A Zn atom (bonded to 3 O; to 4 O without the defect; 3.14 Å from the defect) at an O vacancy (charge +2; the missing O was bonded to 2 In and 1 Ga; nearest metals In at 2.4 Å, In at 2.5 Å, Ga at 2.9 Å, Ga at 3.0 Å and Zn at 3.1 Å) in amorphous InGaZnO4 with a low mass density of 5.53 g cm⁻³ was studied in HSE06 on r2SCAN geometries (remark: such values missed their lab check; a learned potential made the glass), where its nuclear quadrupole coupling constant C_Q of ⁶⁷Zn equals 52.3 MHz. A Zn atom (bonded to 4 O; 3.99 Å from the defect) at an O vacancy holding one H (charge -1; as H on metal; the missing O was bonded to 1 In, 2 Ga and 1 Zn; nearest metals Ga at 1.7 Å, Ga at 1.7 Å, Zn at 1.9 Å, In at 2.6 Å and Ga at 3.2 Å) in amorphous In-Ga-Zn oxide (In:Ga:Zn = 1:3:6) was studied in r²SCAN (remark: such values missed their lab check; a learned potential made the glass; metals trap two of the electrons, and in HSE06 such forms are almost never as stable as charge +1), where its nuclear quadrupole coupling constant C_Q of ⁶⁷Zn equals -20.7 MHz and its EFG tensor asymmetry equals 0.84.